Simulation summary

At the PBEsol+SOC level, CuSrO₆I (space group P312, #149) (uniaxially strained by +1.5% along [1-100]) shows a net magnetization of 0.22 μ_B/atom.
At the DFT (LDA) level, CuFeSe2 (space group P-4m2) (remark: not the ground state) shows a net magnetization of 0.85 μ_B/atom.
At the HSE12 level, MnV2S4 (space group P-1) (remark: not the ground state) shows a net magnetization of 0.00 μ_B/atom.
According to optB88-vdW, NiSr₂BaO₄ (space group C2/c, #15) (at p = 7.5 GPa) has a net magnetization of 0.25 μ_B/atom.
At the DFT (PBEsol) level, GaZnTiCa (space group F-43m, #216) shows a net magnetization of 0.23 μ_B/atom.
According to DFT (r2SCAN), SnZnMn (space group P4/nmm, #129) (in the MnZnGe lattice) has a net magnetization of 1.04 μ_B/atom.
At the DFT (r2SCAN) level, MoFr₂OCl₅ (space group I4mm, #107) shows a net magnetization of 0.11 μ_B/atom.
According to HSEsol, AgCo₂Zr₂ (space group Immm, #71) has a net magnetization of 0.20 μ_B/atom.
At the HISS level, PdNi8 (space group I4/mmm) (remark: doubtful: the run may have ended in a false, metastable or unconverged electronic or spin state) shows a net magnetization of 0.83 μ_B/atom.
According to hybrid DFT (HSE06), FeCa₂O₃ (space group Immm, #71) (remark: not the ground state) has a net magnetization of 0.00 μ_B/atom.
According to MVS, Ni₂CoFe (space group P4/mmm, #123) has a net magnetization of 1.54 μ_B/atom.
According to DFT (PBEsol), NdCsO₂ (space group R-3m, #166) (at p = 8 GPa) has a net magnetization of 0.75 μ_B/atom.
At the hybrid DFT (HSE06) level, IrTl₄O₄ (space group C2/m, #12) shows a net magnetization of 0.33 μ_B/atom.
At the PBEsol+SOC level, Pb₂Fe (space group I4/mcm, #140) shows a net magnetization of 0.79 μ_B/atom.
According to DFT (LDA), Ir₂VTiO₈ (space group Immm, #71) has a net magnetization of 0.04 μ_B/atom.
According to optB86b-vdW, VNi₂AgS₄ (space group P-42m, #111) (uniaxially strained by +2.4% along [110]) has a net magnetization of 0.21 μ_B/atom.